Calculated properties

With rMS-RPBEl, we obtain for infinite-layer CaCuO₂ a volume of 12.2 Å³/atom. Calculations on tetragonal Cs₂GeCl₅Br (space group #107) (uniaxial strain ∥ [110]: +1.6%) with r2SCAN meta-GGA yield a computed band gap of 2.17 eV. With r2SCAN meta-GGA, we obtain for Rh5Cd (space group P4/mmm) (+1.2% uniaxial strain along [110]) a volume of 14.6 Å³/atom. Calculations on Nb3W2Mo (space group P2/m) (+1.5% uniaxial strain along [001]) with r2SCAN meta-GGA yield a lowest optical phonon at the zone centre (negative if imaginary) of 104.6 cm⁻¹.